Calculated properties

r2SCAN meta-GGA run on IrPt8(001) surface (space group I4/mmm, #139), 3.9 Å film finished: mean nearest-neighbour (NN) spacing = 2.610 angstrom, film thickness measured between the outermost atomic centers = 2.456 angstrom, min. internuclear distance = 2.606 angstrom
r2SCAN meta-GGA run on CaPd2In7 (space group I4/mmm), (100) surface, 4.6 Å film finished: mean nearest-neighbour (NN) spacing = 2.814 angstrom, film thickness measured between the outermost atomic centers = 3.385 angstrom, min. internuclear distance = 2.687 angstrom
HSE06 hybrid DFT run on Cd2SeTe (space group Pmc21), (110) surface, 11.5 Å film finished: mean nearest-neighbour (NN) spacing = 2.661 angstrom, film thickness measured between the outermost atomic centers = 9.773 angstrom, min. internuclear distance = 2.532 angstrom
r2SCAN meta-GGA run on Ta3VN4(11-20) surface (space group P-6m2, #187), 4.3 Å film finished: mean nearest-neighbour (NN) spacing = 2.054 angstrom, film thickness measured between the outermost atomic centers = 2.809 angstrom, min. internuclear distance = 1.974 angstrom
r2SCAN meta-GGA run on Cu6Al(11-20) surface (space group R-3m, #166), 3.9 Å film finished: mean nearest-neighbour (NN) spacing = 2.434 angstrom, film thickness measured between the outermost atomic centers = 3.038 angstrom, min. internuclear distance = 2.346 angstrom
DFT (PBEsol) run on CuSnSbSe3(010) surface (space group P2_1/m, #11), 10.0 Å film finished: mean nearest-neighbour (NN) spacing = 2.554 angstrom, film thickness measured between the outermost atomic centers = 8.801 angstrom, min. internuclear distance = 2.333 angstrom
DFT (PBEsol) run on Gd2CoAl4Ge2(100) surface (space group I4/mmm, #139), 6.2 Å film finished: mean nearest-neighbour (NN) spacing = 2.579 angstrom, film thickness measured between the outermost atomic centers = 4.231 angstrom, min. internuclear distance = 2.342 angstrom
HSE06 hybrid DFT run on double perovskite Ba2CdTeO6(110) surface, 5.9 Å film finished: mean nearest-neighbour (NN) spacing = 2.099 angstrom, film thickness measured between the outermost atomic centers = 5.135 angstrom, min. internuclear distance = 1.850 angstrom